DFT results

compound & space group & method & remark & electron effective mass [m0] \\
\hline
trigonal BiMgCsBr6 & P312, No. 149 & DFT (r2SCAN) & - & 1.15 \\
monoclinic Hg2CdMgTe4 & Pm, No. 6 & DFT (r2SCAN) & - & 0.07 \\
rhombohedral ZrBi2CaO6 & R-3, No. 148 & SG4 & - & 0.59 \\
triclinic TlRbSiSe3 & P1, No. 1 & SG4 & - & 0.65 \\
NaAlSe2 & P-3m1 & DFT (r2SCAN) & - & 0.41 \\
orthorhombic ZnCu2I2Cl2 & Cmm2, No. 35 & DFT-PBEsol & - & 0.25 \\
tetragonal Al4NP2As & P-4m2, No. 115 & LAK & - & 0.27 \\
monoclinic SnZr2S6 & C2/m, No. 12 & hybrid DFT (HSE06) & - & 0.57 \\
trigonal AlSbSiSe & P3m1, No. 156 & r2SCAN+D3(BJ) & doubtful: two programs disagree under rev-vdW-DF2 & 0.42 \\
tetragonal Sn2HgBeAs4 & I-4, No. 82 & AK13 & - & 0.05 \\
monoclinic Ta3LiO8 & Cm, No. 8 & DFT-PBEsol & doubtful & 1.93 \\
tetragonal CdMgSi2As4 & I-4, No. 82 & DFT (r2SCAN) & - & 0.23 \\